First-principles data

| crystal | system | functional | remark | ionization potential [eV] |
|---|---|---|---|---|
| WSeTe | two-dimensional crystal | PBE | doubtful | 5.34 |
| AgBiCl4 | sheet | HSE06@PBE | - | 7.38 |
| indium monosulfide | two-dimensional crystal, uniaxial strain εxx = +4.5%, x ∥ shortest lattice vector | PBEsol | - | 6.28 |
| cobalt(II) bromide | two-dimensional crystal | HSE06 | - | 7.38 |
| SnO | sheet, +1% uniaxial strain in its plane, at right angles to a shortest lattice vector | HSE06@PBE | - | 6.01 |
| cadmium iodide | two-dimensional crystal, biaxial in-plane strain ε = +4% | HSEsol | - | 7.25 |
| GaIn2Sb3S9 | two-dimensional crystal | HSE06@PBE | doubtful | 5.93 |
| GeNBr | two-dimensional crystal | PBE | - | 6.43 |
| SnTiS4 | two-dimensional crystal, constrained to the ZrSnS4 lattice | r2SCAN | - | 6.91 |
| molybdenum dioxide | two-dimensional crystal, biaxial in-plane strain ε = +1% | HSE06 | - | 7.24 |
| BiSbSeTe2 | two-dimensional crystal, uniaxial strain εxx = -1.5%, x ∥ shortest lattice vector | HSE06@PBE | - | 5.21 |
| HgMgBr4 | two-dimensional crystal | HSE03 | - | 7.53 |
| MoWS4 | two-dimensional crystal, uniaxial Δa/a0 = +3.2% at fixed transverse dimensions, with a the shortest lattice vector | HSE06@PBE | - | 5.99 |
| W2Se3Te | two-dimensional crystal | LDA | doubtful | 4.85 |
| MoSSe | two-dimensional crystal | vdW-DF-cx | doubtful | 5.40 |
| Sn2SSe | two-dimensional crystal | HSE06 | - | 4.45 |
| antimony telluride | two-dimensional crystal, biaxial in-plane strain ε = +0.5% | HSE06 | - | 5.33 |
| BiSbSe3 | two-dimensional crystal, uniaxial strain εxx = +1%, x ∥ shortest lattice vector | PBE | - | 5.70 |
| thallium iodide | two-dimensional crystal, biaxial in-plane strain ε = +0.5% | r2SCAN | - | 5.53 |
| SnPbO2 | two-dimensional crystal, biaxial in-plane strain ε = +3.2% | PBE0@PBE | - | 5.57 |
| GeSb2Se2Te2 | sheet, +1.5% uniaxial strain along a shortest lattice vector, other dimensions held | HSE06@PBE | doubtful | 6.20 |
| GeBi2SeTe3 | two-dimensional crystal | revPBE | doubtful | 5.78 |
| tungsten disulfide | two-dimensional crystal | MS2 | - | 5.86 |
| Ga4SeS3 | two-dimensional crystal, uniaxially strained in-plane by -0.8%, normal to a shortest lattice vector | HSE06@PBE | doubtful | 6.65 |